DFT results

When YbAuBi intermetallic (No. 186) is calculated with r²SCAN+rVV10, the reflectance (λ = 450 nm) is 55 %, the reflectance (λ = 550 nm) is 50 %, the reflectance (λ = 633 nm) is 46 % and the reflectance (λ = 650 nm) is 46 %.
When IrPt5 intermetallic (No. 12) is calculated with r2SCAN meta-GGA, the reflectance (λ = 450 nm) is 74 %, the reflectance (λ = 550 nm) is 77 %, the reflectance (λ = 633 nm) is 79 % and the reflectance (λ = 650 nm) is 79 %.
We ran r2SCAN meta-GGA on Mg4AgZn intermetallic (No. 97) and found that its reflectance (λ = 450 nm) is 82 %, its reflectance (λ = 550 nm) is 83 %, its reflectance (λ = 633 nm) is 87 % and its reflectance (λ = 650 nm) is 88 %.
When Y2CoIrAl4 (Amm2) is calculated with r2SCAN meta-GGA, the reflectance (λ = 450 nm) is 52 %, the reflectance (λ = 550 nm) is 51 %, the reflectance (λ = 633 nm) is 53 % and the reflectance (λ = 650 nm) is 54 %.
When TaW7 intermetallic (No. 123) is calculated with r2SCAN meta-GGA, the reflectance (λ = 450 nm) is 52 %, the reflectance (λ = 550 nm) is 54 %, the reflectance (λ = 633 nm) is 58 % and the reflectance (λ = 650 nm) is 58 %.
We ran r2SCAN meta-GGA on Nb6NiIr intermetallic (No. 200) and found that its reflectance (λ = 450 nm) is 65 %, its reflectance (λ = 550 nm) is 66 %, its reflectance (λ = 633 nm) is 66 % and its reflectance (λ = 650 nm) is 66 %.
We ran r²SCAN+rVV10 on Ca4LaSe5 (I4/mmm) and found that its reflectance (λ = 450 nm) is 16 %, its reflectance (λ = 550 nm) is 13 %, its reflectance (λ = 633 nm) is 11 % and its reflectance (λ = 650 nm) is 11 %.
When NiAs-type niobium monosulfide is calculated with r2SCAN meta-GGA, the reflectance (λ = 450 nm) is 60 %, the reflectance (λ = 550 nm) is 59 %, the reflectance (λ = 633 nm) is 60 % and the reflectance (λ = 650 nm) is 60 %.
We ran r2SCAN meta-GGA on Sc2PdZn5 intermetallic (No. 63) and found that its reflectance (λ = 450 nm) is 50 %, its reflectance (λ = 550 nm) is 58 %, its reflectance (λ = 633 nm) is 62 % and its reflectance (λ = 650 nm) is 64 %.
When cubic Laves phase Rh2Sr is calculated with r2SCAN meta-GGA, the reflectance (λ = 450 nm) is 55 %, the reflectance (λ = 550 nm) is 69 %, the reflectance (λ = 633 nm) is 68 % and the reflectance (λ = 650 nm) is 70 %.
We ran r2SCAN meta-GGA on Ag3Ga2Sn intermetallic (No. 63) and found that its reflectance (λ = 450 nm) is 71 %, its reflectance (λ = 550 nm) is 76 %, its reflectance (λ = 633 nm) is 79 % and its reflectance (λ = 650 nm) is 78 %.
When Pd4CuZn8 intermetallic (No. 25) is calculated with r2SCAN meta-GGA, the reflectance (λ = 450 nm) is 55 %, the reflectance (λ = 550 nm) is 63 %, the reflectance (λ = 633 nm) is 71 % and the reflectance (λ = 650 nm) is 72 %.
When Mg2HfIn intermetallic (No. 123) is calculated with r2SCAN meta-GGA, the reflectance (λ = 450 nm) is 52 %, the reflectance (λ = 550 nm) is 57 %, the reflectance (λ = 633 nm) is 53 % and the reflectance (λ = 650 nm) is 54 %.
When LaRh2SnAs (P4/nmm) is calculated with r2SCAN meta-GGA, the reflectance (λ = 450 nm) is 43 %, the reflectance (λ = 550 nm) is 46 %, the reflectance (λ = 633 nm) is 45 % and the reflectance (λ = 650 nm) is 46 %.
When thulium lead carbide (Tm3PbC) (No. 221) is calculated with r2SCAN meta-GGA, the reflectance (λ = 450 nm) is 41 %, the reflectance (λ = 550 nm) is 47 %, the reflectance (λ = 633 nm) is 46 % and the reflectance (λ = 650 nm) is 46 %.
We ran r2SCAN meta-GGA on Ir5Pt intermetallic (No. 123) and found that its reflectance (λ = 450 nm) is 75 %, its reflectance (λ = 550 nm) is 74 %, its reflectance (λ = 633 nm) is 76 % and its reflectance (λ = 650 nm) is 77 %.